With r²SCAN+rVV10, we obtain for the (01-12) surface of Si3O3(PO4)2 (P-3c1) a surface energy γ of 1.64 J m⁻². Calculations on the (103) surface of Ba3SrAg8Si4S16 (P-42m) with r²SCAN+rVV10 yield a surface energy γ of 0.70 J m⁻².